First-principles data

RPBE gives the (0001) surface of GaHf3N2 (P63/mmc) (slab: large) an Ead of S using RPBE of -3.49 eV.

RPBE predicts that the (001) face of monoclinic Th2NiRu (P2_1/m) (slab: large) has an Ead of S using RPBE of -2.325 eV.

RPBE gives the (010) face of triclinic Pd13Se2 (P-1) (slab: large) an Ead of S using RPBE of -1.50 eV.

RPBE gives the (102) surface of YNiBiO (P4/nmm) (slab: large) an Ead of S using RPBE of -1.983 eV.

RPBE predicts that the (11-20) face of kotulskite (PdTe) (slab: large) has an Ead of S using RPBE of 0.215 eV.

RPBE predicts that the (001) face of orthorhombic Cu3As (Pmmn) (slab: large) has an Ead of S using RPBE of -0.76 eV.

RPBE predicts that the (131) face of orthorhombic Sc5Al (Cmmm) (slab: large) has an Ead of S using RPBE of -3.28 eV.

RPBE gives the (0001) surface of Rh2Pd3 (R-3m) (slab: large) an Ead of S using RPBE of -1.142 eV.

RPBE predicts that the (001) surface of La5Cu6 (Cmmm) (slab: large) has an Ead of S using RPBE of -3.17 eV.